LDA run on tetragonal RhCaSi3 [I4mm] finished: calculated band gap E_g = 0.0 eV